Calculated properties

In-Ga-Zn oxide (amorphous, 3:1:1 metal atomic ratio), O atom (bonded to 1 In, 2 Ga and 1 Zn; 3.72 Å from the defect) at interstitial H (charge +1; as a hydroxyl; nearest metals Zn at 2.3 Å, Zn at 2.5 Å, In at 2.6 Å, In at 2.8 Å and In at 2.8 Å); r2SCAN (remark: such values missed their lab check; a learned potential made the glass; includes a lasting rearrangement of the glass); NQCC C_Q for ¹⁷O 3.10 MHz; η$_{Q}$ 0.86
amorphous In-Ga-Zn oxide (In:Ga:Zn = 2:1:3), O atom (bonded to 2 In and 2 Zn; 2.97 Å from the defect) at an O vacancy holding two H (charge +2; as one H on metal and a hydroxyl; the missing O was bonded to 3 In and 1 Zn; nearest metals In at 2.1 Å, In at 2.1 Å, Zn at 2.5 Å, In at 2.6 Å and Zn at 3.2 Å); HSE06 on r²SCAN geometries (remark: such values missed their lab check; a learned potential made the glass); NQCC C_Q for ¹⁷O -1.48 MHz
amorphous In2O3, O atom (bonded to 4 In; 3.10 Å from the defect) at interstitial H (charge +1; as a hydroxyl; nearest metals In at 2.4 Å, In at 2.7 Å, In at 2.7 Å, In at 2.8 Å and In at 2.8 Å); HSE06 on r²SCAN geometries (remark: such values missed their lab check; a learned potential made the glass); NQCC C_Q for ¹⁷O 2.14 MHz
amorphous In-Ga oxide (In:Ga = 1:2), O atom (bonded to 2 In and 2 Ga at 1.83 to 2.62 Å), defect-free, quenched sample 7; r²SCAN with semicore states (remark: such values missed their lab check; a learned potential made the glass); NQCC C_Q for ¹⁷O -3.38 MHz
In-Ga-Zn oxide (amorphous, 2:3:1 metal atomic ratio), O atom (bonded to 2 In and 2 Zn at 1.92 to 2.15 Å), non-defective cell, melt-quench realization 8; LAK on r²SCAN geometries (remark: such values missed their lab check; a learned potential made the glass); NQCC C_Q for ¹⁷O -2.21 MHz
amorphous Ga-Zn oxide (Ga:Zn = 1:1), O atom (bonded to 1 Ga and 2 Zn; 2.95 Å from the defect) at an O vacancy holding two H (charge 0; as two H on metals; the missing O was bonded to 2 Ga and 1 Zn; nearest metals Ga at 1.7 Å, Ga at 2.9 Å, Ga at 3.1 Å, Zn at 3.6 Å and Ga at 3.7 Å); HSE06 on r²SCAN geometries (remark: such values missed their lab check; a learned potential made the glass; includes a lasting rearrangement of the glass); NQCC C_Q for ¹⁷O 5.36 MHz
In-Ga-Zn oxide (amorphous, 1:4:1 metal atomic ratio), O atom (bonded to 2 In and 1 Ga; 3.74 Å from the defect) at interstitial H (charge -1; as a hydroxyl; nearest metals Ga at 2.5 Å, Ga at 2.5 Å, Ga at 2.7 Å, Ga at 2.9 Å and Zn at 2.9 Å); HSE06 on r²SCAN geometries (remark: such values missed their lab check; a learned potential made the glass; metals trap two of the electrons, and in HSE06 such forms are almost never as stable as charge +1; includes a lasting rearrangement of the glass); NQCC C_Q for ¹⁷O 6.36 MHz
amorphous Ga-Zn oxide (Ga:Zn = 2:1), O atom (bonded to 3 Ga at 1.84 to 1.89 Å) (the higher in coupling of 2 such), defect-free, quenched sample 3; LAK on r²SCAN geometries (remark: such values missed their lab check; a learned potential made the glass); NQCC C_Q for ¹⁷O 5.42 MHz
In-Ga-Zn oxide (amorphous, 10:1:1 metal atomic ratio), O atom (bonded to 2 In, 1 Ga and 1 Zn; 2.92 Å from the defect) at an O vacancy with one H 2.7 Å away (charge -1; as H on metal; the missing O was bonded to 3 In; the metals nearest to the vacant site are Ga at 1.6 Å, In at 2.1 Å, In at 2.1 Å, In at 2.2 Å and In at 3.9 Å); r2SCAN (remark: such values missed their lab check; a learned potential made the glass; it may ionize in a larger cell; metals trap two of the electrons, and in HSE06 such forms are almost never as stable as charge +1); NQCC C_Q for ¹⁷O 2.50 MHz; η$_{Q}$ 0.34
amorphous indium gallium oxide with an atomic In:Ga ratio of 3:1, O atom (bonded to 3 In; to 4 In without the defect; 3.32 Å from the defect) at interstitial H (charge -1; as a hydroxyl; nearest metals In at 2.5 Å, In at 2.5 Å, In at 2.8 Å, In at 3.0 Å and In at 3.3 Å); r2SCAN (remark: such values missed their lab check; a learned potential made the glass; it may ionize in a larger cell; metals trap two of the electrons, and in HSE06 such forms are almost never as stable as charge +1; includes a lasting rearrangement of the glass; the sign means little, as η is near 1); NQCC C_Q for ¹⁷O -2.86 MHz; η$_{Q}$ 0.99
In-Ga-Zn oxide (amorphous, 1:3:6 metal atomic ratio), O atom (bonded to 4 Zn; 2.75 Å from the defect) at an O vacancy with one H 2.5 Å away (charge -1; as H on metal; the missing O was bonded to 1 Ga and 2 Zn; the metals nearest to the vacant site are Zn at 1.3 Å, Ga at 1.7 Å, Ga at 2.8 Å, Zn at 2.9 Å and Zn at 3.4 Å); HSE06 on r²SCAN geometries (remark: such values missed their lab check; a learned potential made the glass; metals trap two of the electrons, and in HSE06 such forms are almost never as stable as charge +1); NQCC C_Q for ¹⁷O 2.92 MHz
amorphous Ga-Zn oxide (Ga:Zn = 5:1), O atom (bonded to 3 Ga; 3.34 Å from the defect) at an O vacancy with one H 3.9 Å away (charge +1; as H on metal; the missing O was bonded to 3 Ga; the metals nearest to the vacant site are Ga at 1.8 Å, Ga at 2.1 Å, Ga at 2.4 Å, Ga at 2.9 Å and Ga at 3.2 Å); LAK on r²SCAN geometries (remark: such values missed their lab check; a learned potential made the glass); NQCC C_Q for ¹⁷O 4.49 MHz